Calculated properties

α-AlF3(01-12) at its sixfold site, reaction Al* + 3 F* + 2 CF3COOH(g) → Al vacancy + AlF(CF3COO)2(g) + 2 HF(g) at a top Al atom (originally bonded to 6 F), 1.92 nm² cell
functional: ωB97M-V//r²SCAN+rVV10
remark: r2SCAN+rVV10 missed its lab check on which materials etch
overall reaction energy per atom removed: 5.47 eV

fluorinated m-ZrO₂(1̄11), F areal density 18.0 × 10¹⁴ cm⁻², reaction Zr* + 4 F* + 3 SiBr4(g) → Zr vacancy + ZrFBr3(g) + 3 SiFBr3(g) at a top Zr atom (originally bonded to 6 F; already out on the surface, 6.4 Å from its lattice site), rebuilt surface, 1.33 nm² simulation cell
functional: rev-vdW-DF2//r²SCAN+rVV10
remark: r2SCAN+rVV10 missed its lab check on which materials etch; the surface has many rebuilt forms, and lower ones may exist; the surface is metastable, as it has a lower form
overall reaction energy per atom removed: 1.23 eV